DFT results

HgI₂, two-dimensional crystal
functional: DFT (PBE)
E_vac − E_VBM: 6.24 eV

WS₂, two-dimensional crystal
functional: hybrid DFT (HSE06)
E_vac − E_VBM: 6.10 eV

TlLuAsCl, two-dimensional crystal
functional: PBE+D3(BJ)
remark: doubtful
E_vac − E_VBM: 4.94 eV

ordered W₀.₅Mo₀.₅S₂, two-dimensional crystal, uniaxial strain εxx = -2%, x ∥ shortest lattice vector
functional: DFT (PBEsol)
E_vac − E_VBM: 5.78 eV

MnI2, sheet, +2% uniaxial strain along a shortest lattice vector
functional: MS2
E_vac − E_VBM: 5.73 eV

SnHfS₄, two-dimensional crystal
functional: PBEsol+SOC
E_vac − E_VBM: 6.47 eV

PbZnSe2, sheet
functional: DFT (LDA)
remark: doubtful
E_vac − E_VBM: 6.27 eV

InSbSeTe2, sheet
functional: DFT (LDA)
remark: doubtful
E_vac − E_VBM: 5.13 eV

ZrHfAs₂I₂, two-dimensional crystal
functional: PBE0@PBE
remark: doubtful
E_vac − E_VBM: 5.07 eV

GeS₂, two-dimensional crystal, uniaxial strain εyy = +1.5%, y in-plane and ⊥ shortest lattice vector
functional: WC
E_vac − E_VBM: 5.57 eV

Mo2S3Se, sheet, -1% biaxial strain in its plane
functional: revPBE
remark: doubtful
E_vac − E_VBM: 5.34 eV

SnSe₂, two-dimensional crystal
functional: DFT (r2SCAN)
E_vac − E_VBM: 6.37 eV

AuHO2, sheet
functional: DFT (PBE)
remark: doubtful
E_vac − E_VBM: 6.37 eV

Hf3S5Se, sheet
functional: optB86b-vdW
E_vac − E_VBM: 6.27 eV

PbSeO3, sheet, -0.75% biaxial strain in its plane
functional: DFT (PBEsol)
E_vac − E_VBM: 5.98 eV

Sn₂TiZrS₈, two-dimensional crystal, +1.5% in-plane biaxial strain
functional: DFT (PBEsol)
E_vac − E_VBM: 6.67 eV

MgI₂, two-dimensional crystal, uniaxial strain εyy = +1.6%, y in-plane and ⊥ shortest lattice vector
functional: vdW-DF-cx
E_vac − E_VBM: 6.25 eV

GeSe, two-dimensional crystal
functional: RPBE
remark: doubtful: it relaxed to a cell whose proportions differ from the given one's by over 8%
E_vac − E_VBM: 4.92 eV

BiSnSbTe₄, two-dimensional crystal
functional: hybrid DFT (HSE06)
remark: doubtful
E_vac − E_VBM: 5.09 eV

GaSe, two-dimensional crystal
functional: DFT (PBE)
E_vac − E_VBM: 5.81 eV

Cd₂PCl, two-dimensional crystal
functional: PBE+D3
remark: doubtful
E_vac − E_VBM: 4.51 eV

VS2, sheet, +3% biaxial strain in its plane
functional: DFT (PBE)
E_vac − E_VBM: 5.96 eV

PtSSe, sheet
functional: rev-vdW-DF2
remark: doubtful
E_vac − E_VBM: 5.72 eV

Sc₂CdSe₄, two-dimensional crystal, keeping the MgSc₂Se₄ lattice
functional: DFT (r2SCAN)
E_vac − E_VBM: 5.58 eV